[r2SCAN meta-GGA] Hf5Rh4Au2Sn6 (Cm): theoretical electronic band gap = 0.00 eV
[r2SCAN meta-GGA] monoclinic RuNbO4 (#7): theoretical electronic band gap = 0.74 eV
[HSEsol] Cs2PdSb2 (Cmcm): theoretical electronic band gap = 1.26 eV
[r2SCAN meta-GGA] hexagonal CaPtAu4 (#186): theoretical electronic band gap = 0.00 eV
[HSE06 hybrid DFT] Y2CdS4 thiospinel: theoretical electronic band gap = 2.11 eV
[HSE06 hybrid DFT] HgBeF4 (Cmcm): theoretical electronic band gap = 4.41 eV
[HSE06 hybrid DFT] rhombohedral PbSnTe2 (#166): theoretical electronic band gap = 0.71 eV
[r2SCAN meta-GGA] orthorhombic LiAgSe (#70): theoretical electronic band gap = 0.87 eV